Simulation summary

Formula & Symmetry & Method & Remark & Fermi-level density of states [states/eV per atom] \\
\hline
Ta2NbC3 & P-3m1 & PBE+rVV10L & doubtful & 0.298 \\